DFT results

compound	space group	theory	density [g/cm3]	energy relative to competing phases [meV atom⁻¹]	atomization energy per atom [eV per atom]
LaO4Ta	C2/c	r²SCAN	7.69	-50	7.39